DFT results

Crystal, Symmetry, Method, Remark, Total magnetic moment per atom [μB per atom]
Ni5IrIn3Sn3, Pmm2, r2SCAN meta-GGA, -, 0.00
CrTiSbO6, P42nm, HSE06 hybrid DFT, -, 0.00
ScIn3S6, R-3, r2SCAN+rVV10, -, 0.00
Mn4Al3B2, Cmmm, r2SCAN meta-GGA, -, 0.00
BeIn2SiN4, I-42m, r2SCAN meta-GGA, -, 0.00
ordered Mg0.8Hg0.2S, R3m, r2SCAN+rVV10, -, 0.00
ScHf3Si4, Pm, r2SCAN+rVV10, -, 0.00
CuScSe2, C2/m, r2SCAN+rVV10, -, 0.00
AgHgS, C2/m, r2SCAN+rVV10, -, 0.00
Cu2MnTe2, F-43m, r2SCAN+rVV10, -, 0.00
FeCo5, Cmmm, r2SCAN meta-GGA, -, 1.97
alpha-quartz BeF2, -, r2SCAN+rVV10, -, 0.00
Co16Ru47Zn, Cm, r2SCAN meta-GGA, the magnetic order is undecided, 0.01
Ag8Hg16In7ZrSe32, P1, r2SCAN+rVV10, -, 0.00
Hf4ZrN4, I4/m, r2SCAN+rVV10, -, 0.00
Cu8Cd3ZrSn4Te8Se8, Imm2, r2SCAN+rVV10, -, 0.00